DFT results

compound & case & theory & remark & NQCC C_Q for ¹⁷O [MHz] \\
\hline
Ga-Zn-O in the amorphous phase (Ga:Zn at. ratio 1:2) & O atom (bonded to 2 Ga and 1 Zn at 1.86 to 2.00 Å), sample 1, generated by quenching, no defect introduced & r2SCAN with semicore states & such values missed their lab check; a learned potential made the glass & 5.02 \\